Simulation summary

C2NY6(010) (C2/m), 7.1 Å thick | DFT (LDA) | average DOS within approximately ±0.2 eV of the Fermi level: 1.033 states/eV per atom
CoMoP2(10-10) (P6_3/mmc), 14.2 Å thick | DFT (PBEsol) | average DOS within approximately ±0.2 eV of the Fermi level: 0.578 states/eV per atom
Zn4STe3 (Cm) | hybrid DFT (HSE06) | median energy of optical excitations: 5.679 eV
tetragonal strontium titanate (I4/mcm), Bi substituting for Ti, substituted fraction x = 1/8 | ωB97X (remark: doubtful) | net spin magnetisation per cell: 0.500 Bohr magnetons | maximum local spin moment: 0.136 Bohr magnetons
Cu4Y (I4/mmm), Lu substituting for Y, doped with 16.7% lutetium | DFT (PBEsol) | average DOS within approximately ±0.4 eV of the Fermi level: 0.451 states/eV per atom
Al2O9Sr3Zr (P-3m1) | DFT (r2SCAN) | average DOS within approximately ±0.4 eV of the Fermi level: 0.545 states/eV per atom
RuIr3 (P4/mmm), (110) surface, 7.6 Å film | HISS | calculated energy band gap: 0.0 eV
MoSe2Te2W (C2/m) | r2SCAN+D3(BJ) | V/N: 23 Å³/atom